{"formula": "tetragonal dimolybdenum nitride", "sg": "No. 141", "case": "vacancy-assisted Si migration, on Mo's site, paired with a vacancy of Mo", "xc": "RPBE on r2SCAN geometries", "remark": "not checked against measurements; the host's order may not be its lowest; the perfect host can distort, which makes this less sure; the ideal crystal is unstable in this method; activation energies built on it missed their lab check", "3D migration barrier [eV]": 2.28, "highest transition-state energy among the impurity hops, referenced to the ground-state impurity–vacancy complex [eV]": 2.08}
{"formula": "orthorhombic titanium disilicide", "sg": "No. 70", "case": "vacancy-assisted W migration, on Ti's site, paired with a vacancy of Ti, axes a < b < c", "xc": "optB86b-vdW on r2SCAN geometries", "remark": "not checked against measurements; activation energies built on it missed their lab check", "3D migration barrier [eV]": 5.27, "highest transition-state energy among the impurity hops, referenced to the ground-state impurity–vacancy complex [eV]": 5.27}
{"formula": "diffusion of the Co self-interstitial along the coincidence interface of B20 CoSi(001) with Ru(0001)", "case": "matched at 5:15 surface cells, rotated by 11.6°, Ru strained by 2.5% and -1.4%", "xc": "PBEsol", "remark": "the same calculation in r2SCAN missed its lab check; an idealized interface; the defect's lowest form includes an antisite, and might come apart; not relaxed in its magnetic state; the interface was relaxed in a higher electronic state", "E_m along [100] [eV]": 1.53, "E_m along [010] [eV]": 1.53, "lowest activation energy for migration along the boundary minus that in the bulk [eV]": 0.24, "migration barrier in the easiest direction minus the bulk's, plus the segregation energy [eV]": -2.57}
{"formula": "diffusion of the Ru vacancy along the Σ7 (321)[-111] symmetric tilt grain boundary in CsCl-type RuAl", "xc": "r²SCAN", "remark": "not checked against measurements", "E_m along [-111] [eV]": 2.17, "E_m along [1-45] [eV]": 2.17, "lowest activation energy for migration along the boundary minus that in the bulk [eV]": 0.06, "migration barrier in the easiest direction minus the bulk's, plus the segregation energy [eV]": -0.94}